Computed values

Q: What does DFT-r2SCAN give for Mg on a lattice site in tungsten (W) (space group #229)?
A: The relaxation volume (216-site supercell) is 0.3 Å³, the distance from the defect atom to the nearest W atom is 2.79 Å and the Bader charge of the Mg defect atom is 1.59 e.

Task: estimate the DFT-r2SCAN result for slip on (010) with slip vector [001] in platinum silicide (PtSi) (space group #62) (between atomic planes 1.80 Å apart, axes b < a < c).
Answer: slip vector length 5.951 Å

Q: What does r²SCAN+rVV10 give for N adsorbed on clean NiAl(110), coverage 4.3 nm⁻² (0.92 nm² cell) (remark: a rebuilt layer, which a real surface needn't reach; from a provisional projection)?
A: The mean ICOHP of the intact back bonds to Ni before the modification (surface Al bonded to 1 N of the added atoms) is -1.36 eV and the mean ICOHP of the intact back bonds to Ni after the modification (surface Al bonded to 1 N of the added atoms) is -1.27 eV.

Task: estimate the HSE06-D3(BJ)//r²SCAN+rVV10 result for the reaction N-H* + GeH4 → N-GeH3* + H2 on amorphous Si3N4 with 4.3 NH2 and 4.3 NH per nm² (1.16 nm² cell) (remark: r2SCAN+rVV10 missed its lab check on barriers; its edge-sharing tetrahedra may be unusually reactive; one patch of a glass that a learned potential made; the slab has a lower form).
Answer: activation barrier (from the adsorbed state) 1.94 eV and transition-state energy (relative to the separated reactants) 1.49 eV

Q: What does RPBE on r²SCAN geometries give for one impact of a neutral 25 eV F atom on fluorinated monoclinic HfO2(-111), with 18.3 F per nm² (incident along the normal, on a line that passes 1.14 Å from F 1.0 Å above the top and 1.30 Å from Hf 0.5 Å below the top, slab at 0 K, at the moment of the greatest force on the projectile) (remark: not checked against measurements; one trajectory, not a mean)?
A: The potential energy (relative to the slab at rest and the projectile far away) is 12.11 eV.

Q: What does RPBE on rescaled r²SCAN geometries give for (111) cleavage through a layer of substitutional P on Cu sites in copper (Cu) (space group #225) (4.52 P per nm² or 1 per 4 primitive cells of the plane, neutral cell, cut between atomic planes 2.06 Å apart) (remark: not checked against measurements)?
A: The change in the rigid work of separation per P atom (from the pure crystal's) is -0.72 eV, the peak traction (in rigid separation, estimated at r2SCAN's peak opening) is 14.5 GPa and the relative change in the peak traction (from the pure crystal's, estimated at r2SCAN's peak opening) is -16.3 %.

Task: estimate the DFT-r2SCAN result for the V_N–S complex in titanium mononitride (TiN) (space group #225) (S next to 6 Ti) (remark: rough, from a coarse k-mesh).
Answer: relaxation volume 11.9 Å³

Task: estimate the r²SCAN-D4//ωB97X-D3(BJ) result for the reaction TiCl₃(OSiH₃)(g) + e⁻ → TiCl₂(OSiH₃)⁻(g) + Cl(g) (remark: not checked against measurements).
Answer: thermochemical threshold energy at 0 K 2.79 eV

Q: What does DFT-HSE06 give for a Ba dopant on a Zr site in monoclinic zirconium dioxide (space group #14) (with the pure elements as reservoirs) (remark: a hybrid suits this metal reservoir poorly; not checked against measurements)?
A: The formation energy with Fermi level in mid gap is 6.67 eV, the most stable charge with Fermi level in mid gap is -2 e, the formation energy with Fermi level at valence band top (charge +2) is 7.45 eV, the formation energy with Fermi level at valence band top (charge +1) is 8.03 eV, the formation energy with Fermi level at valence band top (charge 0) is 9.07 eV and the formation energy with Fermi level at valence band top (charge -1) is 10.46 eV.

Task: estimate the r²SCAN + Kubo-Greenwood on PBEsol geometries result for randomly placed Si atoms on V sites in V3Si (space group Pm-3n) (6.2 per 100 lattice sites, or 8% of the V sites, atoms at rest, averaged over directions) (remark: not checked against measurements).
Answer: residual resistivity 124 μΩ cm and residual resistivity per defect concentration 20 μΩ cm per % of sites

Task: estimate the r²SCAN+rVV10 result for SiMe3(NHSiMe3) adsorbed on Ru(0001), with a full layer of H in fcc hollows (coverage 0.99 per nm², intact).
Answer: net Bader charge on the adsorbate -0.02 e and work function change on adsorption -0.01 eV

Task: estimate the PBE0-D3(BJ)//ωB97X-D3(BJ) result for gaseous Co(NMe2)2 (name: bis(dimethylamido)cobalt) (remark: not checked against measurements; a ground state's spin is unsure).
Answer: adiabatic ionization energy 6.62 eV

Q: What does harmonic transition-state theory on RPBE//rev-vdW-DF2 give for CCHC* → CHC* + C* on Ir(211)?
A: The log10 of the forward rate constant in s⁻¹ (200 °C) is 1.5, the log10 of the forward rate constant in s⁻¹ (300 °C) is 3.6, the log10 of the forward rate constant in s⁻¹ (400 °C) is 5.0 and the log10 of the backward rate constant in s⁻¹ (300 °C, per site at unit coverages) is -0.8.

Task: estimate the DFT-HSE06 result for Hg on Si's site in α-quartz SiO2 (space group P3221) (net spin 1 μB at charge +1 and 0 μB at charge 0) (remark: it has rearranged away from the named sites; the same atoms are lower as another defect).
Answer: mass-weighted displacement ΔQ between the charge states (+1/0) 2.46 amu^½ Å and largest displacement of an atom between the charge states (+1/0) 0.17 Å

Q: What does DFT-r2SCAN give for the V_Si–F complex in palladium silicide (Pd₂Si) (space group #189) (the lowest of the inequivalent Si sites, F next to 1 Si, host Si displaced off the lattice sites)?
A: The vibrational energy ħω of F in the fixed host (lowest of three modes) is 23 meV, the vibrational energy ħω of F in the fixed host (middle of three modes) is 23 meV and the vibrational energy ħω of F in the fixed host (highest of three modes) is 49 meV.

Task: estimate the PBE0-D3(BJ)//ωB97X-D3(BJ) result for the gas-phase dissociative electron attachment e⁻ + InMe2(hfac) → InMe(hfac)⁻ + CH3 (hfac: hexafluoroacetylacetonato) (remark: not checked against measurements).
Answer: thermochemical threshold energy at 0 K 0.49 eV